Computed values

Bi2Si3O9 in P6_3/m, hexagonal; r2SCAN meta-GGA (remark: with most of the surface rearranged); mean surface energy of the equilibrium shape: 0.65 J/m²; share of the equilibrium shape on its main form of face: 72 %; flatness of the equilibrium shape: 1.58; elongation of the equilibrium shape: 1; sphericity of the equilibrium shape: 0.89; formation energy of a 5 nm particle: -2.371 eV per atom